Calculated properties

When RhNi3 (space group Pmmn) is calculated with PBEsol+SOC, the magnetic moment is 0.73 Bohr magnetons per atom.
We ran DFT-PBEsol on V5Te4 (space group I4/m) and found that its magnetic moment is 0.05 Bohr magnetons per atom.
When ferric bromide (FeBr3) (space group R-3) (at 2 GPa) is calculated with LAK, the magnetic moment is 0.00 Bohr magnetons per atom.
When GaMn2Nb (space group Fm-3m) (on the lattice of MoMn2Ga) is calculated with DFT (r2SCAN), the magnetic moment is 1.33 Bohr magnetons per atom.